First-principles data

Within ωB97X-D3(BJ), the metathesis reaction WCl5 + GeH4 → WHCl4 + GeH3Cl in the gas phase is found to have a length of the newly formed W–H bond in the first product of 1.68 Å, a Mayer bond order of the new W-H bond in the first product of 0.93, a partial atomic charge (Hirshfeld) on W in product 1 of 0.49 e, a new Ge–Cl bond length in the second product of 2.15 Å, a Mayer bond index for the Ge-Cl bond formed in the second product of 1.01 and a charge on the germanium centre in the second product by Hirshfeld partitioning of 0.33 e.
Within ωB97X-D3(BJ), the reactant complex of the gas-phase ligand exchange WH2Cp2 + Al(N(CH3)2)3 → WH(N(CH3)2)Cp2 + AlH(N(CH3)2)2 (singlet) is found to have a W-H internuclear distance for the bond broken in going from reactants to products of 1.69 Å, a W-H Mayer bond order (bond broken by the reaction) of 0.72, an Al-N internuclear distance for the bond broken in going from reactants to products of 1.83 Å, an Al-N Mayer bond order (bond broken by the reaction) of 1.03, a W–N distance (bond formed in the reaction) of 3.82 Å and a Mayer bond order for the tungsten–nitrogen bond established in the course of the reaction of 0.00.
the metathesis reaction WHCl4 + BH3 → WH2Cl3 + BH2Cl in the gas phase was studied in ωB97X-D3(BJ) (remark: a structure keeps a stray imaginary mode), where its length of the newly formed W–H bond in the first product equals 1.67 Å, its Mayer bond order of the new W-H bond in the first product equals 0.92 and its partial atomic charge (Hirshfeld) on W in product 1 equals 0.44 e.